Simulation summary

Task: estimate the PBE result for hexagonal Laves phase ScOs₂.
Answer: average volume per atom 16.6 Å³/atom

Q: What does rev-vdW-DF2 give for an atomically thin sheet of Hf₂SSe₂Te [No. 6] (2-layer slab) (remark: doubtful)?
A: The E_vac − EF is 5.00 eV.

Task: estimate the optB86b-vdW result for TiNbCN [No. 160].
Answer: density of states within about 0.2 eV of the Fermi energy 0.357 states/eV per atom and average Fermi velocity 6.113 10⁵ m/s

Task: estimate the HSE06@PBE result for a (001) surface slab of hafnia (~10 Å thick, outermost O replaced by Se).
Answer: CBM depth below vacuum 3.76 eV

Q: What does SevenNet-0 (machine-learned potential) give for Na₄Ta₃SbO₁₂ [No. 2]?
A: The formation energy per atom is -2.42 eV per atom.

Task: estimate the PBE+rVV10L result for a neutral gallium vacancy in gallium aluminum nitride (GaAl₃N₄) [No. 215] (cell size N_atoms = 32).
Answer: net μ_spin per cell 3 μB and largest single-site spin moment (m_max) 0.422 μB

Task: estimate the LDA result for a fluorine dopant on an oxygen site (next to 2 Ge and 1 Zr) in Zr₂TiGeO₈ [No. 47] (1/24 substitution).
Answer: calculated largest gap near EF 1.338 eV and calculated highest occupied to lowest unoccupied eigenvalue gap 0.000 eV

Task: estimate the r²SCAN+rVV10 result for a neutral nitrogen vacancy (site 1 of 8) in Sc₃In₄GaBAl₃N₁₂ [No. 143] (24-atom host supercell, chemical potentials taken from the elemental phases).
Answer: defect formation energy 4.34 eV

Q: What does PBEsol+D3(BJ) give for Sn₃SiGe₂O₁₂ [No. 3] (remark: doubtful: it includes the strain energy of another functional's geometry)?
A: The mixing enthalpy with respect to P2 SnSiO₄ and P2 SnGeO₄ is 6.337 meV per atom.

Task: estimate the HSE06@PBE result for Al3As2Sb [P3m1].
Answer: calculated min. direct gap 1.257 eV

Q: What does PBEsol give for Si₂CGe(112̄0) [No. 160] (d_slab = 10.0 Å) (remark: doubtful: the cells may differ in a second way, such as a distortion that only some of them made, so their differences needn't come from the stated change)?
A: The surface energy per unit area is 0.55 J m-2.

Q: What does PBE+D3(BJ) give for an atomically thin sheet of In₂SeS [No. 160] (2-layer slab)?
A: The cleavage energy is 0.31 J m-2.